Simulation summary

amorphous In-Ga oxide (In:Ga = 1:1), In atom (neighbours O at 2.05, 2.09, 2.16, 2.22 and 2.23 Å; nearest metal In at 3.29 Å; 1.92 Å from the defect) at an O vacancy (charge +2; the missing O was bonded to 3 In; nearest metals In at 1.9 Å, In at 2.3 Å, In at 2.4 Å, In at 3.1 Å and Ga at 3.2 Å) by r2SCAN meta-GGA (remark: not checked against measurements; a learned potential made the glass; without the cell's charged background, about 0.2 eV higher per unit of positive charge; with the core hole its sign may differ) -> initial-state indium 1s core-electron binding energy minus its mean value in the film without defects 0.21 eV, initial-state In 1s core-level shift (CLS) from the same atom's binding energy in the pristine structure 0.57 eV
TiN(001)/a-HfO2/TiN(001) MIM structure, Ti atom (bonded to 4 N at 2.00 to 2.12 Å and 1 O at 2.17 Å; 2.3 Å from the defect's centre; in the electrode's outer plane) at an N vacancy (in the electrode's outer plane) in a stack by PBEsol ΔSCF on r2SCAN geometries (remark: atoms' shifts narrowly missed their lab check; one small model of the interface; the stack has a lower, rebuilt form) -> binding energy of the titanium 2p3/2 core level from the Fermi energy, calibrated using one experimental line 455.34 eV, Ti 2p core-level shift relative to the mean binding energy inside the defect-free electrode -0.27 eV, Ti 2p binding energy shift due to initial-state effects, relative to the line averaged over the electrode interior before the defect is introduced -0.24 eV, contribution of final-state effects to the titanium 2p XPS shift from the mean peak position inside the electrode of the defect-free system -0.03 eV
orthorhombic antipolar ZrO2 (space group No. 61, Pbca) containing cerium on 3.12% of its cation sites, stress-free, one quasi-random Zr31CeO64 cell by r2SCAN meta-GGA (remark: not checked against measurements) -> energy relative to the polar o-phase (Pca2_1) -8.5 meV per formula unit
SiO2 (amorphous, 4.1 surface OH per nm²), C atom (in a molecule with no bond to the surface; bonded to 3 H and C; one of 3 alike) of intact adsorbed tBuCOOH, coverage 0.69 per nm² by PBEsol ΔSCF on r2SCAN+rVV10 geometries (remark: its lab check passed, but had no case like this; one small patch, and a learned potential made the glass; the surface is metastable, as it has a lower form) -> C 1s XPS binding energy referred to the vacuum level of the surface before adsorption and calibrated to a single measured peak 290.08 eV